r²SCAN+rVV10//rev-vdW-DF2 run on reaction Al(dmap)* → Al* + dmap* on Al/Ni-terminated NiAl(110), dmap: 1-dimethylamino-2-propoxide (remark: the same calculation in rev-vdW-DF2 missed its lab check; DFT didn't follow the whole path) finished: Ea from the adsorbed reactant = 2.07 eV
r²SCAN run on monoclinic HfO2, interstitial copper atom, at the energy minimum of the migration path (remark: a rival form or path lies close; the supercell may bias an open shell's anisotropy; not checked against measurements) finished: lowest principal elastic dipole moment at charge +2 and EF = Ev (positive sign: defect expands the lattice) = 1.9 eV, P2 (principal elastic dipole components ordered P1 ≤ P2 ≤ P3, positive = expansive), q = +2, EF = E_VBM = 9.4 eV, largest principal elastic dipole component, q = +2, Fermi level referenced to and set at the VBM (positive sign for lattice dilation) = 13.5 eV
LDA run on SrZrO3 (perovskite, 8 f.u. cell, 6 Ba in place of Sr), one SQS supercell relaxed to zero stress, P21/m symmetry, apc ≤ bpc ≤ cpc, monodomain, fixed-strain response at T = 0 K (remark: the same calculation in r2SCAN+rVV10 missed its lab check) finished: lowest principal static k-value = 38.4, intermediate principal value of the static permittivity tensor = 45.7, largest principal static dielectric constant = 48.2
ωB97M-V/C-PCM//B3LYP-D4 run on Si-Cl acid hydrolysis of Si(SiH3)3-Cl with H3O⁺ (halogen-etched Si cluster model, aqueous), explicit solvation by 3 further H2O, 1 mol dm⁻³ etchant, by an associative mechanism (remark: this method missed its lab check; in ωB97M-V/SMD it lies below a neighboring minimum, so is no barrier from that side; probably too high, as the hydronium must stay beside the bond) finished: Gibbs energy of activation Δ‡G for TS1 measured from the isolated reactants (formation of the Si-O bond, 25 °C) = 68.7 kJ mol⁻¹